Simulation summary

DFT (r2SCAN) predicts that ZnO (P63mc) with V on 1.39% of the Zn sites (5.9×10²⁰ cm⁻³) (periodic array of neutral dopants, at the undoped r2SCAN lattice, no spin-orbit coupling) (remark: not checked against measurements) has an εF − εc of 0.850 eV. LAK on r²SCAN geometries predicts that S-substituted InN (P63mc, N-site dopant fraction 2.78%, dopant density 8.9×10²⁰ cm⁻³) (without spin-orbit coupling, periodic arrangement of neutral dopant atoms, undoped bulk r2SCAN cell dimensions) (remark: not checked against measurements) has an εF − εc of 1.499 eV. HSE06 on r²SCAN geometries gives α-Ga2O3 (R-3c) with Hf on 6.25% of the Ga sites (2.6×10²¹ cm⁻³) (periodic array of neutral dopants, at the undoped r2SCAN lattice, no spin-orbit coupling) (remark: not checked against measurements) an εF − εc of 1.804 eV. LAK on r²SCAN geometries gives AlP (space group F-43m) doped with 7.6×10²⁰ cm⁻³ Ge occupying 3.12% of the Al sublattice (without spin-orbit coupling, periodic arrangement of neutral dopant atoms, undoped bulk r2SCAN cell dimensions) (remark: not checked against measurements; dopant states pin the Fermi level, so the carrier count is an estimate) a Fermi energy referenced to the CBM (RBA, dopant-free host, same electron density) of 0.137 eV and a N(EF) of the undoped host with rigid bands filled to the same electron concentration of 2.1e+21 per eV per cm³. HSE06 on r²SCAN+rVV10 geometries gives 2H-MoS2 (P63/mmc) doped on the S site to I/(I + S) = 6.25% (2.3×10²¹ cm⁻³) (bulk layered host at its undoped r2SCAN+rVV10 lattice constants, regularly spaced neutral dopants, without spin-orbit effects) (remark: not checked against measurements) an electron Fermi energy (EF − Ec) with the donors replaced by host atoms and their electrons compensated by jellium of 0.184 eV. TASK on r²SCAN geometries predicts that InSb (space group F-43m) doped with 4.5×10²⁰ cm⁻³ Se occupying 3.12% of the Sb sublattice (non-SOC calculation, ordered array of charge-neutral dopants, undoped r2SCAN+rVV10 cell parameters) (remark: not checked against measurements; the Fermi level is uncertain; the sampled k-points may miss some valleys) has an εF − εc of 1.061 eV. DFT (r2SCAN) predicts that lutetium-doped R3m InGaZnO4 with a dopant concentration of 1.4×10²¹ cm⁻³ (11.1% of the zinc sites) (crystalline, Ga and Zn in distinct layers, ordered neutral dopants, lattice constants fixed at pristine r2SCAN values, SOC neglected) (remark: not checked against measurements) has an electron Fermi energy (EF − Ec) with the donors replaced by host atoms and their electrons compensated by jellium of 1.344 eV. TASK on r²SCAN geometries gives ZnTe (F-43m) with 6.25% of the Te atoms replaced by Br (1.1×10²¹ cm⁻³) (non-SOC calculation, ordered array of charge-neutral dopants, undoped r2SCAN+rVV10 cell parameters) (remark: not checked against measurements; the sampled k-points may miss some valleys) an electron Fermi energy (EF − Ec) with the donors replaced by host atoms and their electrons compensated by jellium of 0.592 eV.